Simulation summary

At the DFT (r2SCAN) level, Al substituting for Ga in LiZn2GaSe4 in I-42m (1 in 4) shows a ΔE_sub of -0.81 eV.

According to MACE-MPA-0 (machine-learned potential), the Zn_Ag defect in Ti2Pd3Ag in P4mm, no. 99 (substitution level 1/4) has a ΔE_sub of -0.49 eV.